Task: estimate the r²SCAN with HSE06 band edges result for Pd vacancy in Ca2PdO4 [Pbam] (remark: further charges may be stable).
Answer: zero-phonon line (ZPL) for hole capture at q = -2 1.65 eV, relaxation energy for hole capture in charge state -2 0.34 eV, average phonon energy for hole capture in charge state -2 38 meV, lower limit on the Huang–Rhys factor for hole capture by a center of charge -2 8.9, classical barrier height E_b for nonradiative h⁺ capture at q = -2 1.27 eV and luminescence peak if a centre of charge -2 captures a hole radiatively 1.31 eV

Task: estimate the r²SCAN with HSE06 band edges result for Al on Be's site in SrBe3O4 [P-62c] (site 4f at 1/3 2/3 0.57, in the growth that favours it most).
Answer: ΔE_f(q = +1) with the Fermi energy at the VBM -3.35 eV

Q: What does r²SCAN+rVV10 give for the (11-1) surface of Hg3ZrS2Cl6 [P21/c] (ending in Hg over Cl)?
A: The displacement of surface mercury atoms away from the middle of the slab is -1.41 angstrom.

Task: estimate the HSE06 result for a missing Sc atom (v_Sc) in trigonal AlScTeO6 [P-31c].
Answer: (2-/3-) thermodynamic transition level above the valence band edge 1.67 eV and (2-/3-) thermodynamic transition level below the conduction band edge 3.62 eV

Q: What does r2SCAN give for a Fe–Li defect pair (Fe_Ga–Li_Ga) in α-GaN?
A: The complex binding energy (energy released on pairing) for (Fe_Ga–Li_Ga)^{+} from Fe_Ga^{0} + Li_Ga^{+} is 0.99 eV, the complex binding energy (energy released on pairing) for (Fe_Ga–Li_Ga)^{0} from Fe_Ga^{0} + Li_Ga^{0} is 0.71 eV, the complex binding energy (energy released on pairing) for (Fe_Ga–Li_Ga)^{-} from Fe_Ga^{0} + Li_Ga^{-} is 0.56 eV and the complex binding energy (energy released on pairing) for (Fe_Ga–Li_Ga)^{2-} from Fe_Ga^{0} + Li_Ga^{2-} is 0.10 eV.

Q: What does PBE0 give for a F–N defect pair (F_O–N_O) in cubic Y2O3?
A: The complex binding energy (energy released on pairing) for (F_O–N_O)^{3+} from F_O^{+} + N_O^{2+} is -0.48 eV, the complex binding energy (energy released on pairing) for (F_O–N_O)^{+} from F_O^{+} + N_O^{0} is 0.08 eV, the complex binding energy (energy released on pairing) for (F_O–N_O)^{0} from F_O^{+} + N_O^{-} is 0.40 eV and the complex binding energy (energy released on pairing) for (F_O–N_O)^{2-} from F_O^{-} + N_O^{-} is -0.15 eV.

Task: estimate the r2SCAN result for monoclinic Be2Ge2As3P(110) [C2] (a half layer of As termination above Be, from the bulk band edges).
Answer: ionization potential 4.82 eV

Q: What does HSE06 give for a C atom occupying a N lattice site (C_N) in w-AlN?
A: The E_ZPL (electron capture, initial charge 0) is 3.91 eV, the Franck–Condon shift for electron capture at charge 0 is 0.87 eV, the mean phonon energy of the q → q − 1 electron-capture transition with q = 0 is 82 meV, the S (Huang–Rhys, lower bound) for e⁻ capture at q = 0 is 10.6, the classical ΔE_b for nonradiative electron capture at charge 0 is 2.65 eV and the PL band maximum ħω_max for radiative capture of a CBM electron in charge state 0 is 3.04 eV.

Q: What does HSE06 give for tetragonal MgCu2SiSe4(105) [I-42m] (Se termination above Cu, Si, Se and Se, from the bulk band edges)?
A: The E_vac − E_CBM is 3.66 eV.

Task: estimate the r2SCAN result for cubic W7Ta(211) [Im-3m] (a half layer of W termination above TaW3).
Answer: mean of the two principal surface stresses (tension positive) 3.6 N/m

Q: What does r²SCAN with HSE06 band edges give for a F atom occupying an O lattice site (F_O) in monoclinic CuAgO2 [C2/m] (μ_i fixed by the host's decomposition phases)?
A: The ΔE_f(q = +1) with the Fermi energy at the VBM is 0.36 eV, the ΔE_f(q = 0) with the Fermi energy at the VBM is 0.85 eV and the ΔE_f(q = -1) with the Fermi energy at the VBM is 2.21 eV.

Q: What does r2SCAN give for a random alloy of Ni0.746Cu0.254 [Fm-3m]?
A: The cell volume per atom is 10.7 A^3/atom.

Q: What does r²SCAN with HSE06 band edges give for a native O interstitial (O_i) in tetragonal Mo3Y2O12 [P-421m]?
A: The (-/2-) thermodynamic transition level above the valence band edge is 3.22 eV and the (-/2-) thermodynamic transition level below the conduction band edge is 1.81 eV.

Q: What does r²SCAN+U+rVV10 give for rhombohedral VMn3Cl8 [R-3m]?
A: The net magnetisation M of the isolated layer is 12 μB per formula unit, the vertical distance between the top and bottom atoms of a layer is 2.80 angstrom, the layer strain upon isolation from the bulk is 0.0 %, the bulk layer spacing d is 5.83 angstrom and the shortest interatomic distance between layers is 3.68 angstrom.

Task: estimate the r2SCAN result for the (100) surface of Al8Ge [I4/mmm] (ending in Al2Ge over 3 Al).
Answer: work function 4.19 eV

Task: estimate the DD-RSH-CAM result for P vacancy in luzonite-type InGa3P4 [P-43m] (remark: further charges may be stable).
Answer: (3+/+) thermodynamic transition level above the valence band edge 0.09 eV, (3+/+) thermodynamic transition level below the conduction band edge 2.06 eV, (+/0) thermodynamic transition level above the valence band edge 1.14 eV, (+/0) thermodynamic transition level below the conduction band edge 1.01 eV, (0/-) thermodynamic transition level above the valence band edge 1.24 eV and (0/-) thermodynamic transition level below the conduction band edge 0.91 eV